{"compound": "reaction CH3C(CH2)NC(CH3)NC(CH3)CH3(a) → CH3C(CH2)NC(CH3)NC(CH2)CH3(a) + H(a) on δ-Ni2Si(100), Ni termination, b < a < c axis convention", "method": "optB88-vdW//rev-vdW-DF2", "remark": "the same calculation in rev-vdW-DF2 missed its lab check", "Ea from the adsorbed reactant [eV]": 0.51, "Ea,app (from the gas-phase reactant) [eV]": -2.32}
{"compound": "HCOOH* → COOH* + H* on Ir(111)", "method": "r2SCAN+rVV10//rev-vdW-DF2", "remark": "the same calculation in rev-vdW-DF2 missed its lab check", "Ea from the adsorbed reactant [eV]": 0.65, "Ea,app (from the gas-phase reactant) [eV]": -0.31}
{"compound": "H-H bond scission in adsorbed H2 to give 2 H* on Ru(0001) precovered by 13.8 H nm⁻²", "system": "supercell area of 1.02 nm²", "method": "RPBE//rev-vdW-DF2", "Ea from the adsorbed reactant [eV]": 0.01, "reverse barrier height, Eb,rev, from products at infinite separation on the surface [eV]": 0.74, "Ea,app (from the gas-phase reactant) [eV]": 0.04, "difference in gas-referenced transition-state energy between the covered and clean surfaces (covered − clean) [eV]": 0.29}
{"compound": "the reaction Al(CH3)* → Al* + CH3* on Mo(111)", "method": "optB88-vdW//rev-vdW-DF2", "remark": "the same calculation in rev-vdW-DF2 missed its lab check", "Ea from the adsorbed reactant [eV]": 0.21}
{"compound": "splitting of CH3CHC(CH)CHCHCH* into CHCHCHCCH* and CH3CH* on the CoSi2(111) surface with silicon as the outermost layer", "method": "optB88-vdW//rev-vdW-DF2", "remark": "the same calculation in rev-vdW-DF2 missed its lab check", "Ea from the adsorbed reactant [eV]": 1.00}
{"compound": "the reaction NHNH* → NHN* + H* on Pt(111)", "method": "RPBE//rev-vdW-DF2", "Ea from the adsorbed reactant [eV]": 0.65, "Ea,app (from the gas-phase reactant) [eV]": 0.02}
{"compound": "the reaction Mo(Cp)* → Mo* + (Cp)* on Si-terminated tetragonal MoSi2(112)", "method": "optB88-vdW//rev-vdW-DF2", "remark": "the same calculation in rev-vdW-DF2 missed its lab check; a much lower path may exist", "Ea from the adsorbed reactant [eV]": 2.81}
{"compound": "Al(C2H5)Cl* → Al(C2H5)* + Cl* on Al/Co-terminated CoAl(110)", "method": "optB88-vdW//rev-vdW-DF2", "remark": "the same calculation in rev-vdW-DF2 missed its lab check", "Ea from the adsorbed reactant [eV]": 0.16}
{"compound": "COOH* → CO2* + H* on W(110)", "method": "r2SCAN+rVV10//rev-vdW-DF2", "remark": "the same calculation in rev-vdW-DF2 missed its lab check", "Ea from the adsorbed reactant [eV]": 0.72}
{"compound": "the reaction Rh(acac)(CO)* → Rh(acac)* + CO* on Rh(111)", "system": "acac: acetylacetonate", "method": "RPBE//rev-vdW-DF2", "Ea from the adsorbed reactant [eV]": 0.42}
{"compound": "Al(CH3)ClI* decomposition to AlClI* + CH3* on an Al-terminated γ-TiAl(110) slab", "method": "rev-vdW-DF2", "remark": "this method missed its lab check", "Ea from the adsorbed reactant [eV]": 0.32, "Ea,app (from the gas-phase reactant) [eV]": -1.50}
{"compound": "the reaction CNH* → NH* + C* on Si-terminated TiSi(210) (axes b < c < a)", "method": "optB88-vdW//rev-vdW-DF2", "remark": "the same calculation in rev-vdW-DF2 missed its lab check", "Ea from the adsorbed reactant [eV]": 1.23}
{"compound": "surface decomposition of CH2CHCH* to CHCHCH* + H* on the Si termination of TiSi2(111) in the C54 phase", "method": "r2SCAN+rVV10//rev-vdW-DF2", "remark": "the same calculation in rev-vdW-DF2 missed its lab check; the surface itself rearranges", "Ea from the adsorbed reactant [eV]": 0.82}
{"compound": "surface decomposition of SiH3* to SiH2* + H* on the Si termination of Mo3Si(110)", "method": "r2SCAN+rVV10//rev-vdW-DF2", "remark": "the same calculation in rev-vdW-DF2 missed its lab check; the top lies below the separated reactants or products", "Ea from the adsorbed reactant [eV]": 0.12}
{"compound": "SiI3* → SiI2* + I* on Ni/Si-terminated NiSi(111)", "method": "optB88-vdW//rev-vdW-DF2", "remark": "the same calculation in rev-vdW-DF2 missed its lab check", "Ea from the adsorbed reactant [eV]": 0.03}
{"compound": "surface decomposition of SiFI2* to SiI2* + F* on the Si termination of NbSi2(10-12)", "method": "rev-vdW-DF2", "remark": "this method missed its lab check", "Ea from the adsorbed reactant [eV]": 0.59}